[r2SCAN+SOC] TaRe(100) in No. 65, 6.3 Å thick layer: calculated Eg = 0.00 eV
[MACE-MPA-0+D3(BJ) (machine-learned potential)] CsCaH₃ (caesium calcium hydride) in No. 166, Y on the Ca site (Y_Ca), -1% biaxial strain in the (111) plane (indexed on the ordered cell), 1 in 7: substitutional energy = 0.13 eV
[DFT-LDA] Cu2AlBSe4 in I-4: average electron effective mass = 0.14 m₀
[DFT-LDA] ordered Zr₀.₅Ti₀.₅O₂ in No. 119, Nb on the Ti site (Nb_Ti), -1% (001) epitaxial strain, dopant fraction 1/5: substitutional energy = 1.36 eV
[DFT (PBEsol)] Ti₃Ag in No. 194: electronic DOS in a window of about ±0.4 eV centered on the Fermi energy = 1.523 states/eV per atom
[HSE06 hybrid DFT] Bi₄Sb₂Te₉ in No. 12, nanosheet, 1 ML: calculated direct gap Eg,dir = 1.397 eV
[r2SCAN meta-GGA] InGaAlAs3 in Pm: average electron effective mass = 0.07 m₀
[DFT-LDA] TiNbRu₄Al₂ in No. 123 (remark: doubtful): electronic DOS in a window of about ±0.4 eV centered on the Fermi energy = 0.451 states/eV per atom
[r2SCAN meta-GGA] Ge3Si in Cm: lattice parameter a = 14.73 Å, unit-cell edge length b = 3.952 Å, length of lattice vector c = 9.447 Å, density = 4.638 g cm⁻³, mean distance to the closest neighbouring atom = 2.411 Å, β (conventional cell) = 106.0 degrees
[DFT-LDA] Ru₃Ni(110) in No. 36, 9.0 Å thick layer: electronic DOS in a window of about ±0.2 eV centered on the Fermi energy = 1.477 states/eV per atom
[PBE+D3(BJ)] Li₃AlGa₂S₆ in No. 5, nanosheet, 1 ML: mean distance to the closest neighbouring atom = 2.328 Å, thickness d from the bottommost to the topmost atom = 2.674 Å, lattice parameter a = 5.458 Å, unit-cell edge length b = 16.37 Å
[DFT (PBEsol)] niccolite (nickel monoarsenide), (10-10) slab, 12.7 Å thick layer: calculated Eg = 0.00 eV [experiment: bulk NiAs (niccolite, P63/mmc): band gap 0 eV (metallic, no gap)]